DFT results

When cubic Cu6 Sc12 Sn1 (Im-3) is calculated with DFT-r2SCAN, the electrons per atom (filled shells, Sn 5p) is 3.7 and the band centre from the Fermi level (filled shells, Sn 5p) is -2.81 eV.
When RbAgZrSeS2 (P21/m) is calculated with r2SCAN+rVV10, the electrons per atom (filled shells, Rb 4p) is 6.0, the band centre from the valence band top (filled shells, Rb 4p) is -11.24 eV, the electrons per atom (filled shells, Ag 4d) is 9.8, the band centre from the valence band top (filled shells, Ag 4d) is -4.47 eV, the electrons per atom (filled shells, Zr 4d) is 2.6 and the electrons per atom (filled shells, Se 4p) is 4.8.
When Pd5AgAs (P4/mmm) is calculated with DFT-r2SCAN, the electrons per atom (filled shells, Pd 4d) is 9.3, the band centre from the Fermi level (filled shells, Pd 4d) is -2.65 eV, the electrons per atom (filled shells, Ag 4d) is 9.8, the band centre from the Fermi level (filled shells, Ag 4d) is -4.36 eV, the electrons per atom (filled shells, As 4s) is 1.6 and the band centre from the Fermi level (filled shells, As 4s) is -12.18 eV.
We ran DFT-r2SCAN on tetragonal Au4 Ba2 Ge1 In3 (P-4m2) and found that its electrons per atom (filled shells, In 5p) is 2.4, its band centre from the Fermi level (filled shells, In 5p) is -2.74 eV, its electrons per atom (filled shells, Ge 4s) is 1.7, its band centre from the Fermi level (filled shells, Ge 4s) is -8.13 eV, its electrons per atom (filled shells, Ge 4p) is 3.1 and its band centre from the Fermi level (filled shells, Ge 4p) is -2.72 eV.
We ran DFT-r2SCAN on rhombohedral As1 La3 O3 (R-3) and found that its electrons per atom (filled shells, As 4p) is 3.9, its band centre from the valence band top (filled shells, As 4p) is -0.81 eV, its electrons per atom (filled shells, O 2p) is 4.7 and its band centre from the valence band top (filled shells, O 2p) is -3.63 eV.
When triclinic C10H12AgN3O6 (P-1) is calculated with r2SCAN+rVV10, the electrons per atom (filled shells, N 2p) is 3.0, the band centre from the valence band top (filled shells, N 2p) is -6.04 eV, the electrons per atom (filled shells, H 1s) is 0.6 and the band centre from the valence band top (filled shells, H 1s) is -6.92 eV.
We ran r2SCAN+U on ZnNi4O6 (Cmcm) and found that its electrons per atom (filled shells, Zn 3d) is 9.9, its band centre from the Fermi level (filled shells, Zn 3d) is -5.15 eV, its electrons per atom (filled shells, Ni 3d) is 8.1, its band centre from the Fermi level (filled shells, Ni 3d) is -3.36 eV, its electrons per atom (filled shells, O 2p) is 5.1 and its band centre from the Fermi level (filled shells, O 2p) is -3.64 eV.
We ran DFT-r2SCAN on tetragonal Ag4 La1 Zn8 (I4/mmm) and found that its electrons per atom (filled shells, Zn 3d) is 10 and its band centre from the Fermi level (filled shells, Zn 3d) is -7.46 eV.
When hexagonal Al3 Ge2 Sr3 Zn1 (P-62m) is calculated with DFT-r2SCAN, the electrons per atom (filled shells, Ge 4p) is 3.5 and the band centre from the Fermi level (filled shells, Ge 4p) is -2.05 eV.
When triclinic Ga3 In2 Sn2 (P-1) is calculated with DFT-r2SCAN, the electrons per atom (filled shells, In 5s) is 1.2, the band centre from the Fermi level (filled shells, In 5s) is -4.98 eV, the electrons per atom (filled shells, In 5p) is 1.7, the band centre from the Fermi level (filled shells, In 5p) is -3.78 eV, the electrons per atom (filled shells, Ga 4s) is 1.2 and the band centre from the Fermi level (filled shells, Ga 4s) is -6.23 eV.
We ran r2SCAN+rVV10 on cubic S4 Sr1 Y2 (Fd-3m) and found that its electrons per atom (filled shells, Y 4d) is 1.7, its electrons per atom (filled shells, S 3p) is 5.0 and its band centre from the valence band top (filled shells, S 3p) is -1.29 eV.
We ran DFT-r2SCAN on tetragonal Pt1 Rh1 Si2 Sr1 (I-4m2) and found that its electrons per atom (filled shells, Rh 4d) is 8.5, its band centre from the Fermi level (filled shells, Rh 4d) is -3.32 eV, its electrons per atom (filled shells, Pt 5d) is 9.0, its band centre from the Fermi level (filled shells, Pt 5d) is -4.65 eV, its electrons per atom (filled shells, Si 3p) is 3.0 and its band centre from the Fermi level (filled shells, Si 3p) is -3.91 eV.
When orthorhombic Ac4 Br5 Co1 (Immm) is calculated with r2SCAN+rVV10, the electrons per atom (filled shells, Co 3d) is 7.8, the band centre from the Fermi level (filled shells, Co 3d) is -1.77 eV, the electrons per atom (filled shells, Ac 6d) is 1.9, the band centre from the Fermi level (filled shells, Ac 6d) is -2.59 eV, the electrons per atom (filled shells, Ac 5f) is 0.3 and the band centre from the Fermi level (filled shells, Ac 5f) is -3.25 eV.
When tetragonal Ca2 In1 Sn1 (P4/mmm) is calculated with DFT-r2SCAN, the electrons per atom (filled shells, Sn 5p) is 3.6 and the band centre from the Fermi level (filled shells, Sn 5p) is -1.82 eV.
When CsHg2InBr8 (P-1) is calculated with r2SCAN+rVV10, the electrons per atom (filled shells, In 5p) is 1.5, the electrons per atom (filled shells, Br 4p) is 5.5 and the band centre from the valence band top (filled shells, Br 4p) is -1.52 eV.
When rhombohedral Ir3 Y4 (R-3m) is calculated with DFT-r2SCAN, the electrons per atom (filled shells, Y 4d) is 2.1, the band centre from the Fermi level (filled shells, Y 4d) is -2.37 eV, the electrons per atom (filled shells, Ir 5d) is 8.1 and the band centre from the Fermi level (filled shells, Ir 5d) is -2.43 eV.
We ran DFT-r2SCAN on rhombohedral Cu6 Pd12 Sn1 (R-3) and found that its electrons per atom (filled shells, Pd 4d) is 9.4, its band centre from the Fermi level (filled shells, Pd 4d) is -2.63 eV, its electrons per atom (filled shells, Cu 3d) is 9.8, its band centre from the Fermi level (filled shells, Cu 3d) is -2.12 eV, its electrons per atom (filled shells, Sn 5s) is 1.3 and its band centre from the Fermi level (filled shells, Sn 5s) is -8.46 eV.
We ran r2SCAN+rVV10 on rhombohedral Br12 Fe1 La7 (R-3) and found that its electrons per atom (filled shells, La 5d) is 1.9, its band centre from the valence band top (filled shells, La 5d) is -3.09 eV, its electrons per atom (filled shells, La 4f) is 0.2, its band centre from the valence band top (filled shells, La 4f) is -2.44 eV, its electrons per atom (filled shells, Fe 3d) is 6.9 and its band centre from the valence band top (filled shells, Fe 3d) is -1.55 eV.
We ran DFT-r2SCAN on orthorhombic Ce1 Li1 Sn2 (Cmcm) and found that its electrons per atom (filled shells, Ce 5d) is 2.1, its band centre from the Fermi level (filled shells, Ce 5d) is -2.11 eV, its electrons per atom (filled shells, Ce 4f) is 1.2, its band centre from the Fermi level (filled shells, Ce 4f) is -0.66 eV, its electrons per atom (filled shells, Sn 5s) is 1.4 and its band centre from the Fermi level (filled shells, Sn 5s) is -7.62 eV.
When orthorhombic La2 O6 Pu1 (Immm) is calculated with r2SCAN+U, the electrons per atom (filled shells, La 5d) is 1.1, the band centre from the valence band top (filled shells, La 5d) is -2.63 eV, the electrons per atom (filled shells, La 4f) is 0.2, the band centre from the valence band top (filled shells, La 4f) is -1.44 eV, the electrons per atom (filled shells, Pu 6d) is 1.4 and the band centre from the valence band top (filled shells, Pu 6d) is -3.29 eV.
When monoclinic Ac1 Co1 Cs1 O4 (P2_1/m) is calculated with r2SCAN+U, the electrons per atom (filled shells, Ac 5f) is 0.4, the band centre from the valence band top (filled shells, Ac 5f) is -1.92 eV, the electrons per atom (filled shells, O 2p) is 4.9 and the band centre from the valence band top (filled shells, O 2p) is -1.83 eV.
We ran DFT-r2SCAN on Mg3Ni2Ga3 (Cmcm) and found that its electrons per atom (filled shells, Ni 3d) is 9.0, its band centre from the Fermi level (filled shells, Ni 3d) is -1.93 eV, its electrons per atom (filled shells, Ga 4s) is 1.5, its band centre from the Fermi level (filled shells, Ga 4s) is -6.55 eV, its electrons per atom (filled shells, Ga 4p) is 2.9 and its band centre from the Fermi level (filled shells, Ga 4p) is -2.96 eV.
We ran DFT-r2SCAN on tetragonal Au3 Ge1 Pd12 (P4/mmm) and found that its electrons per atom (filled shells, Ge 4p) is 2.5 and its band centre from the Fermi level (filled shells, Ge 4p) is -4.46 eV.
We ran r2SCAN+rVV10 on hexagonal As1 Bi1 K2 Rb4 (P-6m2) and found that its electrons per atom (filled shells, Rb 4p) is 6.0, its band centre from the valence band top (filled shells, Rb 4p) is -12.33 eV, its electrons per atom (filled shells, K 3p) is 6.0, its band centre from the valence band top (filled shells, K 3p) is -14.81 eV, its electrons per atom (filled shells, Bi 6s) is 1.8 and its band centre from the valence band top (filled shells, Bi 6s) is -9.00 eV.